DFT results

* SiO$_2$(101) surface in the α-cristobalite phase with a silanol number of 4.9 OH/nm² (single silanols), etch step (*CH2)2(*O)SiF + HCl(g) → (*CH2)2SiClF + *OH (HCl breaking the Si-O back bond; CH2 in place of two of the site's O neighbours), 1.63 nm² surface cell: HSE06-D3(BJ)//r2SCAN+rVV10 (remark: r2SCAN+rVV10 missed its lab check on barriers; a higher saddle may lie on the way; the saddle covers only a later part of the step; the saddle covers only part of the step) barrier height ΔE‡ above the adsorbed pre-reaction complex 2.07 eV, transition-state energy relative to the separated reactants 1.56 eV, reverse barrier 1.13 eV
* F/Si(100)-(2×1) with F-Si-Si-F dimers, etch step (*Ge)(*Si)(*SiF)SiF + HF(g) → (*Si)(*SiF)SiF2 + *GeH (HF breaking the Si-Ge back bond; Ge in place of one of the site's Si neighbours), 1.18 nm² surface cell: HSE06-D3(BJ)//r2SCAN+rVV10 (remark: r2SCAN+rVV10 missed its lab check on barriers) barrier height ΔE‡ above the adsorbed pre-reaction complex 1.57 eV, transition-state energy relative to the separated reactants 1.26 eV, reverse barrier 1.67 eV